Calculated properties

Within PBEsol, a (010)-oriented surface of NbRbS3 (Cmc21) (film thickness 12.1 Å) is found to have a mean distance to the nearest neighbour of 2.524 Å, a distance between the film's outermost nuclei of 10.15 Å and a shortest distance between two atoms of 2.252 Å.